PET-OMat-S (machine-learned potential) predicts that SrAu2ZnGa (space group I-4m2) has a single-crystal elastic constant C44 of 18.06 GPa, an isotropic Poisson ratio (VRH) of 0.409, a polycrystalline longitudinal sound velocity of 2.900 km s⁻¹, a v_t (polycrystal) of 1.137 km s⁻¹ and a Debye temperature from elastic constants of 136.4 K.
DD-r2SCANH gives Pb4CdS3Se2 (space group No. 107) a computed E_g^dir of 1.184 eV.